Calculated properties

Q: What does RPBE on rescaled r2SCAN geometries give for an unsupported (111) film with a thickness of 2.99 nm, made of hafnium mononitride (#225) (23 atomic layers thick, Hf-terminated top and bottom, current in the [10-1] direction at 300 K) (remark: not checked against measurements; a slightly lower magnetic state may exist)?
A: The ballistic conductance per width is 27.3 G₀/nm, the ballistic conductance per cross-sectional area is 0.699 ×10¹⁵ S/m², the ratio to the bulk's ballistic conductance per area is 0.618 and the ratio to the bulk's conductivity (at the same constant relaxation time) is 0.352.

Q: What does RPBE on rescaled r2SCAN geometries give for an unsupported (010) film with a thickness of 0.62 nm, made of titanium disilicide (#70) (a the smallest lattice constant and c the largest, thickness 9 atomic layers, Si outermost on each face with the cut 0.72 Å above the next Ti layer, ordered one-sided adsorption of 4.9 O atoms per square nanometer on top, conduction parallel to [100] at 300 K) (remark: not checked against measurements; very sensitive to the Fermi level)?
A: The ballistic conductance per width (Fermi level shifted by -0.2 eV) is 2.42 G₀/nm, the ballistic conductance per width (Fermi level shifted by -0.1 eV) is 1.76 G₀/nm, the ballistic conductance per width (Fermi level shifted by +0.1 eV) is 2.97 G₀/nm and the ballistic conductance per width (Fermi level shifted by +0.2 eV) is 2.99 G₀/nm.